DFT results

GGA-PBEsol run on single platinum atom on the (110) face of iridium finished: distance to the nearest Ir atom (at its lowest site) = 2.58 Å, height above the clean surface's outermost atom (at its lowest site) = 1.31 Å, Bader charge (at its lowest site) = -0.23 e, magnitude of its Hirshfeld spin moment (at its lowest site) = 0.00 μB